{"formula": "Mn3FeS6", "sg": "R-3", "xc": "r²SCAN", "stiffness coefficient c15 [GPa]": 2.5}
{"formula": "intermetallic Hf2Pt2AlBi", "sg": "No. 122", "xc": "r²SCAN", "stiffness coefficient c11 [GPa]": 214, "stiffness coefficient c12 [GPa]": 107, "stiffness coefficient c13 [GPa]": 103, "stiffness coefficient c33 [GPa]": 214, "stiffness coefficient c44 [GPa]": 72.6, "stiffness coefficient c66 [GPa]": 71.4}
{"formula": "BiTeO4", "sg": "C2", "xc": "r²SCAN", "stiffness coefficient c11 [GPa]": 160, "stiffness coefficient c12 [GPa]": 44.1, "stiffness coefficient c13 [GPa]": 82.7, "stiffness coefficient c22 [GPa]": 108, "stiffness coefficient c23 [GPa]": 56.7, "stiffness coefficient c33 [GPa]": 120}
{"formula": "Ag2CoPdF6 (silver cobalt palladium fluoride)", "sg": "No. 2", "xc": "r²SCAN+U", "stiffness coefficient c24 [GPa]": -6.2, "stiffness coefficient c25 [GPa]": -14.4, "stiffness coefficient c26 [GPa]": 2.2, "stiffness coefficient c34 [GPa]": -9.3, "stiffness coefficient c35 [GPa]": -2.8, "stiffness coefficient c36 [GPa]": 11.6}